Task: estimate the HSE06 hybrid DFT result for the sulfur-vacancy pair (S<sub>C</sub>–Vac<sub>Si</sub>) in 4H-silicon carbide (4H polytype, charge -1, spin 1/2, on the hexagonal site of C and the quasi-cubic site of Si, about C1 symmetry, nucleus: Si with 4 C at 1.84 to 1.91 Å, 1.84 Å from the atom with the most spin) (remark: the isotropic part lacks core polarization).
Answer: isotropic hyperfine constant a(²⁹Si) 34.1 MHz and ²⁹Si anisotropic hyperfine parameter b (with A∥ = a + 2b) 0.65 MHz